Calculated properties

* Ti14Sn2O3 (C2/m): DFT (r2SCAN) G 79 GPa, elastic modulus (E) 199 GPa